Calculations on a (10-10) slab of Ba2Pt3Sb3Sr in R32 (6.8 Å film) with DFT (r2SCAN) yield a density of states within about 0.2 eV of the Fermi level of 0.388 states/eV per atom.
With optB88-vdW, we obtain for a neutral P-on-Ga antisite (P_Ga) in Al2As2GaP in P3m1 (24-atom cell) a calculated gap between filled and empty levels of 0.000 eV.